Simulation summary

WK₂Cl₂F₄ in C2/m | r2SCAN+U | V_zz(K) 1.31 ×10²¹ V/m² | (V_xx − V_yy)/V_zz at the K site 0.78 | absolute value of eQV_zz/h at the potassium nucleus 1.91 MHz | max. NQR freq. (K) 1.05 MHz | V_zz(W) 10.0 ×10²¹ V/m² | (V_xx − V_yy)/V_zz at the W site 0.34
AlRuHfSc in P4mm | r2SCAN meta-GGA | V_zz(Al) 0.05 ×10²¹ V/m² | (V_xx − V_yy)/V_zz at the Al site 0.00 | absolute value of eQV_zz/h at the aluminum nucleus 0.167 MHz | max. NQR freq. (Al) 0.050 MHz
ZrCu₂Se₂S in C2/m | r2SCAN meta-GGA | V_zz(Zr) -3.95 ×10²¹ V/m² | (V_xx − V_yy)/V_zz at the Zr site 0.98 | absolute value of eQV_zz/h at the zirconium nucleus 16.8 MHz | max. NQR freq. (Zr) 4.46 MHz | V_zz(S) 4.86 ×10²¹ V/m² | (V_xx − V_yy)/V_zz at the S site 0.64
Rb4Ce3BiS8 in R-3m | r2SCAN+rVV10 | V_zz(Bi) -5.17 ×10²¹ V/m² | (V_xx − V_yy)/V_zz at the Bi site 0.00 | absolute value of eQV_zz/h at the bismuth nucleus 52.8 MHz | max. NQR freq. (Bi) 8.79 MHz
CoK₃Cl₅ in I4/mcm | r2SCAN+U+rVV10 | V_zz(Co) -1.96 ×10²¹ V/m² | (V_xx − V_yy)/V_zz at the Co site 0.00 | absolute value of eQV_zz/h at the cobalt nucleus 19.9 MHz | max. NQR freq. (Co) 4.27 MHz
ZnRuCoTi in P4mm | r2SCAN meta-GGA | V_zz(Zn) -0.17 ×10²¹ V/m² | (V_xx − V_yy)/V_zz at the Zn site 0.00 | absolute value of eQV_zz/h at the zinc nucleus 0.512 MHz | max. NQR freq. (Zn) 0.154 MHz
SrNpBr6 in R-3 | r2SCAN+U | V_zz(Sr) -0.011 ×10²¹ V/m² | (V_xx − V_yy)/V_zz at the Sr site 0.00 | absolute value of eQV_zz/h at the strontium nucleus 0.079 MHz | max. NQR freq. (Sr) 0.013 MHz | V_zz(Br) 13.9 ×10²¹ V/m² | (V_xx − V_yy)/V_zz at the Br site 0.34
PdRhCo₂ in P4/mmm | r2SCAN meta-GGA | V_zz(Pd) 3.21 ×10²¹ V/m² | (V_xx − V_yy)/V_zz at the Pd site 0.00 | absolute value of eQV_zz/h at the palladium nucleus 51.1 MHz | max. NQR freq. (Pd) 15.3 MHz
Au₆Ca₂Si₃ in P6̄2m | r2SCAN meta-GGA | V_zz(Ca) 1.22 ×10²¹ V/m² | (V_xx − V_yy)/V_zz at the Ca site 0.00 | absolute value of eQV_zz/h at the calcium nucleus 1.21 MHz | max. NQR freq. (Ca) 0.259 MHz | V_zz(Si) 1.03 ×10²¹ V/m² | (V_xx − V_yy)/V_zz at the Si site 0.32
Fe₅VHf₄ in P4/mmm | r2SCAN meta-GGA | V_zz(V) -0.65 ×10²¹ V/m² | (V_xx − V_yy)/V_zz at the V site 0.00 | absolute value of eQV_zz/h at the vanadium nucleus 0.820 MHz | max. NQR freq. (V) 0.176 MHz
Sr3CaZn2 in P4mm | r2SCAN meta-GGA | V_zz(Ca) 1.10 ×10²¹ V/m² | (V_xx − V_yy)/V_zz at the Ca site 0.00 | absolute value of eQV_zz/h at the calcium nucleus 1.08 MHz | max. NQR freq. (Ca) 0.232 MHz
ZnPd₄CaSb₂ in R3̄m | r2SCAN meta-GGA | V_zz(Ca) -0.21 ×10²¹ V/m² | (V_xx − V_yy)/V_zz at the Ca site 0.00 | absolute value of eQV_zz/h at the calcium nucleus 0.211 MHz | max. NQR freq. (Ca) 0.045 MHz | V_zz(Zn) -0.80 ×10²¹ V/m² | (V_xx − V_yy)/V_zz at the Zn site 0.00